First-principles data

Pd2Pb [P63/mmc] by SCAN+rVV10 -> computed band gap 0.00 eV
ordered Mg0.25Zn0.75Se0.25Te0.75 [No. 156] by PET-MAD-S 1.6 (machine-learned potential) -> lowest ω_opt(Γ) (< 0 if imaginary) 32.05 1/cm
Hf4InGe [Cmmm] by GGA-PBEsol -> atomic volume 20.1 A^3/atom
Co2In [No. 194] by OFR2 -> heat of formation 0.32 eV atom⁻¹
Sr3Bi2 (tristrontium dibismuthide) [No. 167] by PET-MAD-S 1.6 (machine-learned potential) -> Debye temperature derived from elastic moduli 153.7 K
Cd6Au [No. 148] by HSE -> near-Fermi-level density of states (DOS, window half-width ≈ 0.2 eV) 0.304 states/eV per atom
HfZr3Ti3In [No. 156] by r²SCAN -> atomic volume 20.7 A^3/atom
Se (selenium) [No. 67], at 1.5 GPa by HSE06+D3(BJ) -> computed band gap 0.71 eV; vs expt.: Se (hexagonal tellurium structure) at ambient pressure: band gap 1.8 eV (298 K)
Mn3CoPd2 [No. 123] by GGA-PBEsol -> mass per unit volume 9.024 g cm⁻³, mean NN distance 2.566 Å, cell parameter a 2.944 Å, cell length c 9.270 Å, ⟨d⟩ from the Co site to its 8 NNs 2.489 Å
ScAl2N3 [No. 38] by GGA-PBEsol -> atomic volume 11.0 A^3/atom
In8Al [I4/mmm] by rev-vdW-DF2 (remark: doubtful: it includes the strain energy of another functional's geometry) -> heat of formation 0.06 eV atom⁻¹
Y3Ga2PbGe [No. 8] by HSE -> near-Fermi-level density of states (DOS, window half-width ≈ 0.2 eV) 0.431 states/eV per atom
La2Hg6SiGe [Amm2] by HISS -> atomic volume 23.8 A^3/atom
Co4Au5 [No. 139] by SevenNet-0 (machine-learned potential) -> bulk elastic modulus 112 GPa
TaPt3 [No. 225] by MACE-MPA-0 (machine-learned potential) (remark: without LO-TO splitting) -> highest-frequency Γ mode without LO–TO splitting 122 1/cm
ordered Mg0.5Zn0.5Pd [No. 225] by HSE -> near-Fermi-level density of states (DOS, window half-width ≈ 0.2 eV) 0.358 states/eV per atom, Fermi-surface average of v_F 8.401 10⁵ m/s
CrNi3 [No. 47], under biaxial strain of +1.5% in the (001) plane by GGA-PBEsol -> cell parameter a 2.482 Å, b-axis length 3.567 Å, cell length c 4.823 Å, mass per unit volume 8.872 g cm⁻³, mean NN distance 2.402 Å, smallest first-neighbour distance of nickel 2.392 Å
Nb5Ir [No. 12] by HSE -> atomic volume 17.1 A^3/atom
Cu4NiAl5 [P4/mmm] by HSE -> heat of formation -0.29 eV atom⁻¹
ordered GaTe0.5S0.5 [No. 160] by evGW0@r2SCAN -> computed lowest direct bandgap 1.698 eV
Ba4AsSe3 [No. 221] by PET-MAD-S 1.6 (machine-learned potential) -> bulk elastic modulus 39 GPa
Kr (krypton) [No. 229] by r2SCAN+D3(BJ) -> CBM effective mass 0.48 m₀; vs expt.: Kr (solid, Fm-3m): electron mass 0.5 m_e (from Wannier series of methyl iodide impurity, impurity absorption spectra)
Ti5Co6Cu [No. 71] by BEEF-vdW -> near-Fermi-level density of states (DOS, window half-width ≈ 0.4 eV) 0.940 states/eV per atom
Cs2NaP [P63/mmc] by GGA-PBEsol -> atomic volume 37.9 A^3/atom